Q: What does LAK + Boltzmann transport with a constant mean free path give for NaCu4S4 [P-3m1] (r2SCAN structure) (remark: the same calculation in r2SCAN missed its lab check; so anisotropic that a polycrystal's value can lie far from the mean; numerically unsure, as it hardly conducts in one direction)?
A: The Hall carrier concentration nH at 295 K (from the magnitude of the mean RH) is 0.793 ×10²² cm⁻³.

Task: estimate the PBEsol on rescaled r2SCAN geometries result for a freestanding 1.86 nm (111) film of nickel disilicide [Fm-3m] (18 atomic layers, both faces Si-terminated and cut 0.78 Å above the next Ni layer, 300 K, current along [1-21]) (remark: not checked against measurements).
Answer: ballistic conductance normalised to width 12.5 G₀/nm, Sharvin conductance per unit cross section GSh/A 0.519 ×10¹⁵ S/m², specific ballistic conductance (G/A) divided by its bulk value 0.854 and conductivity relative to bulk at the same constant relaxation time 0.649

Q: What does r²SCAN give for nitrogen hopping between interstitial positions in hexagonal lanthanum sesquioxide (path: the lowest for long-range travel within one plane, charge -3) (remark: not checked against measurements)?
A: The diffusion barrier is 1.21 eV, the volume of migration, defined as +∂Em/∂p is 20.3 Å^3, the biaxial strain sensitivity of the activation energy for migration, (001) plane, tension positive is 85 meV/%, the lower limit over orientations of the slope of hopping barrier versus tensile strain, uniaxial loading along [100] is -40 meV/% and the upper limit over orientations of the slope of hopping barrier versus tensile strain, uniaxial loading along [100] is 64 meV/%.

Q: What does PBEsol on r2SCAN+rVV10 geometries give for rutile TiO2 with 1 Al for Ti and 1 interstitial H in 8 formula units (lowest arrangement found, (110) film at +2% biaxial strain, space group P1, the ideal rutile cell's axes a ≤ b) (remark: not checked against measurements)?
A: The average a-axis dynamical effective charge of aluminum is 3.59 e, the bb component of the Born effective charge tensor averaged over Al sites is 3.56 e, the average c-axis Born charge of aluminum is 3.91 e, the average a-axis dynamical effective charge of titanium is 5.59 e, the bb component of the Born effective charge tensor averaged over Ti sites is 5.68 e and the average c-axis Born charge of titanium is 6.78 e.

Q: What does r²SCAN give for a Zn atom (bonded to 4 O; 3.97 Å from the defect) at interstitial H (charge +1; as a hydroxyl; nearest metals Zn at 2.2 Å, Zn at 2.3 Å, In at 2.7 Å, In at 2.8 Å and Zn at 2.9 Å) in amorphous In-Zn oxide (In:Zn = 1:3) (remark: such values missed their lab check; a learned potential made the glass)?
A: The C_Q (e²qQ/h) of ⁶⁷Zn is -14.1 MHz and the EFG asymmetry parameter η is 0.45.

Task: estimate the DLPNO-CCSD(T)/CBS//B3LYP-D4 plus ωB97M-V/SMD solvation result for the reaction Si(OH)2(NH2)2 + H3PO4 → NH3 + Si(OH)2(NH2)(OP(O)(OH)2) in water (undissociated molecules at 1 mol/L in pure water, no explicit solvent) (remark: checked against only a few measurements).
Answer: ΔG at 25 °C -53.9 kJ/mol

Q: What does r²SCAN give for O vacancy with 2 added H atoms near the amorphous Al2O3/amorphous InGaZn4O7 interface (5.2 Å into the amorphous Al2O3 from interface 1) (remark: one site in one model; a nearby site is lower; a lower state of another sort isn't counted; includes a wider rearrangement of the stack; a lower structure may be missing; the passivant doesn't stay bonded at the defect; an unsure charge correction; not checked against measurements)?
A: The EB (bound if positive) relative to 2 separate interstitial H atoms at 4.5 Å in a-Al2O3, for EF = E_VBM(a-InGaZn4O7) is -1.39 eV, the dissociation energy into 2 separate interstitial H atoms 4.5 Å into amorphous Al2O3 (positive if bound), Fermi level at midgap in amorphous InGaZn4O7 is -1.39 eV and the Eb (positive = bound) vs. 2 isolated interstitial H atoms 4.5 Å into a-Al2O3, EF at the CBM of a-InGaZn4O7 is -1.39 eV.

Q: What does r2SCAN with semicore states give for a Ga atom (bonded to 5 O at 1.88 to 2.16 Å) in a-InGaZnO4 model prepared by cooling at 3 K/ps (defect-free, quenched sample 4) (remark: such values missed their lab check; a learned potential made the glass)?
A: The ⁷¹Ga quadrupole coupling constant (C_Q) is -12.0 MHz.

Task: estimate the r2SCAN + T-matrix and Boltzmann transport result for interstitial Ni in MgO [Fm-3m] (neutral, 1e20 defects/cm³, 300 K, relaxation-time approximation) (remark: this method missed its lab check; rough, as an atom is too loosely held to be harmonic).
Answer: phonon frequency at 50% cumulative lattice thermal conductivity 6.7 THz and Λph at 50% cumulative κph 19 nm

Task: estimate the RPBE result for an hcp Ru(0001)–N–Ru(0001) junction with 12.3 N atoms per nm² (listed from the bottom up, close-packed rows parallel) (remark: the same calculation in r2SCAN missed its lab check; an idealized interface).
Answer: separation energy per unit area at the weakest plane 1.54 J m⁻²

Q: What does HSE06 give for a nitrogen self-interstitial in β-trisilicon tetranitride (net spin 1 μB at charge 0 and 0 μB at charge -1, in a metastable form at charge 0)?
A: The acceptor ionization energy (−1/0) is 1.84 eV and the (−1/0) charge transition level below the CBM is 3.93 eV.

Task: estimate the RPBE//r2SCAN+rVV10 result for the etch step *AlF2 + HF(g) → *AlF2-F + H (on 1 O) (HF splitting its H-F bond) on fluorinated α-Al2O3(0001), with 5.1 terminal F and 5.1 bridging F per nm² (1.37 nm² cell) (remark: not checked against measurements; other bonds change too).
Answer: energy of the same dissociation (from the separated reactants to its lowest product found, which may be bonded otherwise than in the equation) -0.28 eV

Q: What does r2SCAN+rVV10 give for Y_Zr–V_O complex at the 180° (010) domain wall in orthorhombic Pca2_1 ZrO2 (with the tetragonal pattern reversed and the polar layers in register, which is locally Pbca, charge +1, defect at (0, 0, 0) and (0.25, -0.25, -0.25) of the non-polar parent's cell, 3-fold O site, one defect per 54 Å² of wall, wall moving with oxygen crossing the cation plane) (remark: not checked against measurements)?
A: The Eb of the pristine domain wall (same wall area) is 0.656 eV.

Task: estimate the ωB97M-V//ωB97X-D3(BJ) result for the gas-phase protolysis Al(CH3)2Cl + HCl → Al(CH3)Cl2 + CH4.
Answer: ratio of the Eckart tunneling-corrected to the uncorrected rate constant for the highest TS at 100 °C 1.4, ratio of the Eckart tunneling-corrected to the uncorrected rate constant for the highest TS at 200 °C 1.2, ratio of the Eckart tunneling-corrected to the uncorrected rate constant for the highest TS at 300 °C 1.1 and ratio of the Eckart tunneling-corrected to the uncorrected rate constant for the highest TS at 400 °C 1.1

Q: What does r²SCAN give for Cu solute at the Σ5(310)[001] STGB in fcc Ir (one solute atom per 0.94 nm²) (remark: not checked against measurements)?
A: The surface binding energy of the solute relative to a substitutional site in bulk Ir, negative for binding, for the site inherited from the cleaved boundary is -0.55 eV.

Task: estimate the ωB97X-D3(BJ) result for gaseous Nb(O)Me2 (name: dimethyloxoniobium).
Answer: Hirshfeld atomic charge of Nb 0.79 e, Hirshfeld atomic charge of O -0.41 e, net Hirshfeld charge of each methyl (CH3) ligand -0.19 e, net Hirshfeld spin population at the Nb site 0.96, net Hirshfeld spin population at the O site -0.01 and Hirshfeld spin density on each methyl ligand 0.02